Q: What does LAK with a full core hole on r²SCAN geometries give for the O atom (of those within 4 Å) whose 1s level changes most at an O vacancy (charge 0) in Ga-Zn-O in the amorphous phase (Ga:Zn at. ratio 1:1) (remark: such values missed their lab check; a learned potential made the glass; some sites include a lasting rearrangement of the glass)?
A: The O K-edge XAS centroid shift std. dev. (1σ, 32 sites) is 0.20 eV, the defect-induced shift of the O K-edge XANES centroid for the same atom (mean of the 10 sites with 2 Ga + 1 Zn coordination) is 0.03 eV, the defect-induced shift of the O K-edge XANES centroid for the same atom (mean of the 6 sites with 2 Ga + 2 Zn coordination) is 0.08 eV, the per-atom defect-induced shift of the O K-edge centroid, averaged over the 4 O sites coordinated by 3 Ga is 0.00 eV, the defect-induced shift of the O K-edge XANES centroid for the same atom (mean of the 6 sites with 1 Ga + 2 Zn coordination) is 0.10 eV and the defect-induced shift of the O K-edge XANES centroid for the same atom (mean of the 5 sites with 1 Ga + 3 Zn coordination) is -0.05 eV.

Task: estimate the r²SCAN with a full core hole result for the O atom (of those within 4 Å) whose 1s level changes most at an O vacancy (charge +2) in amorphous InGaZnO4 of low density (4.75 g/cm³) (remark: such values missed their lab check; a learned potential made the glass; some sites aren't minima in HSE06; some sites include a lasting rearrangement of the glass).
Answer: O K-edge XAS centroid shift std. dev. (1σ, 36 sites) 0.22 eV, defect-induced shift of the O K-edge XANES centroid for the same atom (mean of the 3 sites with 2 Ga + 1 Zn coordination) 0.01 eV, defect-induced shift of the O K-edge XANES centroid for the same atom (mean of the 5 sites with 2 In + 1 Ga coordination) 0.01 eV, defect-induced shift of the O K-edge XANES centroid for the same atom (mean of the 3 sites with 3 In + 1 Zn coordination) -0.25 eV, defect-induced shift of the O K-edge XANES centroid for the same atom (mean of the 6 sites with 1 In + 2 Ga coordination) -0.12 eV and ΔE_centroid(O K-edge), defect minus pristine at the same atom, mean of 5 sites bonded to 1 In, 1 Ga and 1 Zn -0.08 eV

Q: What does r²SCAN with half a core hole give for the O atom (of those within 4 Å) whose 1s level changes most at an O vacancy (charge 0) in amorphous Ga-Zn oxide (Ga:Zn = 2:1) (remark: such values missed their lab check; a learned potential made the glass; some sites include a lasting rearrangement of the glass)?
A: The O K-edge XAS centroid shift std. dev. (1σ, 32 sites) is 0.20 eV, the defect-induced shift of the O K-edge XANES centroid for the same atom (mean of the 11 sites with 2 Ga + 1 Zn coordination) is 0.03 eV, the per-atom defect-induced shift of the O K-edge centroid, averaged over the 13 O sites coordinated by 3 Ga is -0.05 eV and the defect-induced shift of the O K-edge XANES centroid for the same atom (mean of the 3 sites with 1 Ga + 3 Zn coordination) is -0.34 eV.